DFT results

We ran r2SCAN+rVV10 on monoclinic (P21/c) Hf0.5Zr0.5O2 with Ti on 6.25% of the cation sites (clamped to the polar phase's (111) plane at -2% biaxial strain, in its own lowest orientation, one quasi-random Hf15Zr15Ti2O64 cell) (remark: the monoclinic phase is strongly distorted) and found that its effective coordination number of O is 3.2 and its mean bond length around O is 2.105 Å.

We ran r2SCAN+rVV10//rev-vdW-DF2 on the (10-11) facet of TaSi2 [P6_422, #181] (outer planes as cut: TaSi/Si/Si/Si at depths of 0.0/0.5/1.1/1.2 Å) (remark: not checked against measurements) and found that its surface formation energy (at mid-range chemical potentials) is 2.64 J/m^2.

We ran r2SCAN-D4//ωB97X-D3(BJ) on the AsOCl + O channel of gas-phase AsO2Cl dissociation (remark: not checked against measurements) and found that its bond strength (BDE, 0 K) is 2.95 eV.

When the reaction Mo(C6H6)2 → C12H11Mo* + H* (by C-H scission) at a full inhibitor layer of (dimethylamino)trimethylsilane (bound by SiMe3(NMe2) → SiC5H14N* + ½ H2; 2.0 per nm²), less one molecule per cell, on clean Mo(110) surface (surface cell area 1.54 nm²) is calculated with r2SCAN+rVV10, the reacting C–H bond distance at the saddle point is 1.47 Å, the reacting H–Mo bond distance at the saddle point is 1.82 Å and the reacting C–Mo bond distance at the saddle point is 2.29 Å.

We ran DFT-LDA on wurtzite AlN co-doped with Sr (12.5% of cation sites) and Si (12.5% of cation sites) (zero external stress, random alloy modelled by one Al36Sr6Si6N48 SQS) (remark: the same calculation in r2SCAN+rVV10 missed its lab check) and found that its electromechanical coupling coefficient k_t² is 4.8 %.

When the gas-phase reaction YMeCl2 → YCl2 + Me is calculated with PBE0-D3(BJ) (remark: not checked against measurements), the bond dissociation enthalpy, ΔH_298 is 274.7 kJ/mol and the ΔS of reaction at T = 298 K and p = 1 bar is 134 J/(mol K).

When TiO2:La,H (rutile, 1 La_Ti + 1 H_i in 16 f.u.) (stress-free P1 phase, most stable arrangement tested, ideal rutile frame with a ≤ b, single-domain state at fixed strain and 0 K) is calculated with DFT (PBEsol) (remark: the same calculation in r2SCAN+rVV10 missed its lab check; the rutile cell is partly reconstructed; the rutile cell can't hold a distortion that may lower it; the cell is polar, so this may be a frozen ferroelectric's response; undoped rutile TiO2 comes out much too soft), the minimum principal static relative permittivity is 118, the intermediate principal static dielectric constant is 197 and the maximum principal static relative permittivity is 337.

We ran B2GP-PLYP-D3(BJ)//ωB97X-D3(BJ) on the gas-phase ion-pair formation e⁻ + ZrMeF2 → ZrMeF⁺ + F⁻ + e⁻ (remark: not checked against measurements) and found that its thermodynamic threshold (T = 0 K) is 10.24 eV.

We ran r2SCAN meta-GGA on a near-interface Si dangling-bond defect (three Si–Si back bonds) in the nitrided SiO2/Si(001) stack (1.4 Å deep in Si, measured from interface 1) (remark: one site in one model; the same calculation in HSE06 failed its lab check) and found that its Hubbard U of the defect level, U_eff, with q = 0 as the middle charge state is 0.89 eV.

We ran CCSD(T)//ωB97X-D3(BJ) on the gas-phase dissociative ionization e⁻ + SiMe3(SMe) → SiMe2(SMe) + CH3⁺ + 2 e⁻ (remark: not checked against measurements) and found that its thermodynamic threshold (T = 0 K) is 13.66 eV.

When Si–O bond cleavage in Si(OH)2F-OSi(OH)3 (SiO2 cluster model) by HF2⁻ and NH4⁺ in aqueous solution (3 more waters included explicitly, 1 mol dm⁻³ etchant with its components already associated, proceeds associatively) is calculated with r2SCAN-D4/SMD//B3LYP-D4 (remark: this method missed its lab check), the maximum Gibbs energy rise from the reactants or any minimum to a later transition state at 25 °C is 40.8 kJ/mol and the base-10 logarithm of the per-bond Eyring rate in s⁻¹ at 25 °C and a pre-associated etchant concentration of 1 mol L⁻¹ is 5.6.

When a Br atom (bonded to Si and Co of the surface; one of 2 alike) of reacted Br2 (split into 2 × Br (on Co and Si)) on bare CoSi2(111), ending in a Si-Co-Si trilayer (coverage 0.91 per nm²) is calculated with RPBE ΔSCF on r2SCAN+rVV10 geometries (remark: its lab check passed, but had no case like this; other products may be lower), the Br 3d5/2 core-level binding energy (CLBE, Fermi-level reference, aligned to one measured peak) is 69.02 eV.

We ran LAK on r2SCAN geometries on an O atom (bonded to 3 In; 3.41 Å from the defect) at interstitial H (charge -1; as H on metal; nearest metals Ga at 1.8 Å, In at 2.0 Å, Zn at 2.3 Å, Ga at 2.9 Å and In at 3.2 Å) in amorphous InGaZnO4 (remark: such values missed their lab check; a learned potential made the glass; usually not the lowest form at this charge; includes a lasting rearrangement of the glass) and found that its ¹⁷O quadrupolar coupling constant C_Q is 4.23 MHz.

When an In atom (bonded to 6 O; 2.70 Å from the defect) at interstitial H (charge -1; as a hydroxyl; nearest metals Ga at 2.4 Å, Ga at 2.5 Å, In at 2.7 Å, In at 2.7 Å and Ga at 2.7 Å) in amorphous ternary oxide containing indium and gallium in a mole ratio of 1 to 1 is calculated with r2SCAN meta-GGA (remark: not checked against measurements; a learned potential made the glass; metals trap two of the electrons, and in HSE06 such forms are almost never as stable as charge +1; includes a lasting rearrangement of the glass; without the cell's charged background, about 0.2 eV higher per unit of positive charge; with the core hole its sign may differ), the In 1s binding energy shift in the initial-state approximation, relative to the In mean in the pristine film is 0.15 eV and the initial-state In 1s core-level binding energy shift relative to the same atom in the defect-free structure is 0.17 eV.

We ran r2SCAN-D4//PBE0-D3(BJ) on the gas-phase reaction Ge(SMe)4 → Ge(SMe)3 + SMe (remark: not checked against measurements) and found that its bond dissociation enthalpy, ΔH_298 is 282.4 kJ/mol.

When a Zn atom (bonded to 4 O at 1.93 to 2.00 Å) (the higher in coupling of 2 such) in amorphous ternary oxide containing indium and zinc in a mole ratio of 1 to 5 (quenched structure 2, no defects) is calculated with HSE06 on r2SCAN geometries (remark: such values missed their lab check; a learned potential made the glass), the C_Q(⁶⁷Zn) is 15.4 MHz.

We ran r2SCAN meta-GGA on B substituting for Si at the coincidence interface of Si-terminated NiSi2(111) with Ti-terminated TiN(111) (substituting for Si 2.6 Å from the interface plane, one solute atom per 0.88 nm², matched at 7:12 surface cells, rotated by 10.9°, TiN strained by -2.8% and -2.8%) (remark: not checked against measurements; an idealized interface, with no sites tried inside the TiN) and found that its energy of the segregated solute minus that of the solute on a substitutional site in bulk NiSi2 is 0.22 eV.

We ran transition-state theory on HSE06-D3(BJ)//r2SCAN+rVV10 on the reaction [C6H13S]* + Hf(NMe2)4 → NMe2* + [C6H13S]Hf(NMe2)3 (Hf(NMe2)4 = tetrakis(dimethylamido)hafnium) at a full inhibitor layer of hexanethiol (bound by HexSH + OH* → C6H13S* + H2O; 4.2 per nm²), less one molecule per cell, on amorphous HfO2 surface with an OH density of 6.7 nm⁻² (in-plane cell area 1.19 nm², pressure of the gas 10 Pa) (remark: not checked against measurements; from a constrained structure, not a true saddle; in the adsorbed product the ligand only bridges to the surface; one patch of a glass that a learned potential made; the constraint may raise the top; the separated products may be too high; with estimated vibrations) and found that its log10 of the net turnover frequency in s⁻¹ at 150 °C, neglecting competing reactions is -10.4, its log10 of the net turnover frequency in s⁻¹ at 250 °C, neglecting competing reactions is -9.5 and its log10 of the net turnover frequency in s⁻¹ at 350 °C, neglecting competing reactions is -8.9.

We ran DFT (PBEsol) on In,Nb-codoped polar orthorhombic ZrO2 (Pca2₁) with 3.12% In and 3.12% Nb on the cation sites (stress-free, one Zr30InNbO64 SQS, monodomain, 1 = long axis, 3 = polarization direction with fluorite as the nonpolar reference) (remark: not checked against measurements) and found that its elastic constant C44 is 80 GPa, its elastic constant C55 is 82 GPa and its elastic constant C66 is 118 GPa.

We ran r2SCAN meta-GGA on a Zn atom (bonded to 4 O; 2.53 Å from the defect) at an O vacancy holding one H (charge +1; as H on metal; the missing O was bonded to 1 In and 3 Zn; nearest metals Zn at 1.7 Å, Zn at 1.9 Å, In at 2.2 Å, Zn at 2.5 Å and Ga at 3.6 Å) in a-In–Ga–Zn–O with cation ratio In:Ga:Zn = 1:1:4 (remark: not checked against measurements; a learned potential made the glass; without the cell's charged background, about 0.2 eV higher per unit of positive charge; with the core hole its sign may differ) and found that its Zn 1s binding energy shift in the initial-state approximation, relative to the Zn mean in the pristine film is 0.18 eV and its initial-state Zn 1s core-level binding energy shift relative to the same atom in the defect-free structure is 0.39 eV.

We ran optB88-vdW//rev-vdW-DF2 on the reaction CH3N(CH2)CHCH(CH3)O* → CH3CH(O)CHN(CH2)CH2* + H* on Si-terminated NiSi2(111) (remark: the same calculation in rev-vdW-DF2 missed its lab check; the barrier may be too low, as DFT didn't follow the whole path) and found that its barrier height from the adsorbed reactant to the transition state is 0.85 eV.

We ran r2SCAN+rVV10//PBE0-D3(BJ) on the gas-phase reaction Al(iPr-amd)(CH3)2 → Al(iPr-amd) + C2H6 (iPr-amd: N,N'-diisopropylacetamidinate) (remark: not checked against measurements) and found that its molar enthalpy of reaction at 298 K is 207.3 kJ/mol.

We ran rev-vdW-DF2 on the band of the antisymmetric Si-O stretch of O bonded to two Si (the highest in wavenumber of 3 such; one mode per cell) on amorphous SiO2 with surface trimethylsilyloxy (2.1 nm⁻²) and OH (2.1 nm⁻²) species (1.5 nm² surface cell) (remark: one small patch, and a learned potential made the glass) and found that its avg. bond length (stretching bonds) is 1.628 Å.

We ran r2SCAN + Boltzmann transport with a constant relaxation time on Ni2SbTe2 [P6_3/mmc, #194] (geometry optimized at the r²SCAN level) (remark: this method missed its lab check on Hall coefficients for a constant mean free path; without dispersion, so weakly bound layers or chains may lie too far apart; a component's sign depends on the scattering that is assumed; so anisotropic that a polycrystal's value can lie far from the mean) and found that its ordinary R_H (B ∥ a, B → 0, 295 K) is 4.48 ×10⁻¹⁰ m³/C, its normal Hall coefficient at 295 K in a weak magnetic field parallel to c (negative for n-type conduction) is 7.09 ×10⁻¹⁰ m³/C and its ordinary R_H at 295 K (low-field limit, directional average, negative if electron-like) is 5.35 ×10⁻¹⁰ m³/C.